Simulation summary

crystal	space group	case	theory	remark	result
3C-SiC	F-43m	O on C's site, 3C polytype, charge +1, spin 1/2, about Td symmetry, nucleus: C with 4 Si at 1.88 to 1.89 Å, 3.5 Å from the atom with the most spin, mean of 12 alike	r²SCAN on HSE06 geometries	the cell is far too small for this state; in a test radical the isotropic part was over 25% off the all-electron value	isotropic ¹³C hyperfine coupling constant 1.37 MHz; dipolar ¹³C hyperfine coupling constant T (A∥ = a_iso + 2T) -0.02 MHz
C	Fd-3m, No. 227	point defect Cu(C), charge 0, spin 3/2, about Td symmetry, nucleus: C with 4 C at 1.50 to 1.55 Å, 2.56 Å from the atom with the most spin, mean of 12 alike	PBEsol on HSE06 geometries	-	isotropic ¹³C hyperfine coupling constant -2.03 MHz; dipolar ¹³C hyperfine coupling constant T (A∥ = a_iso + 2T) 0.94 MHz; ∫(ρ↑ − ρ↓) dV over the atom's Voronoi cell 0.017 electrons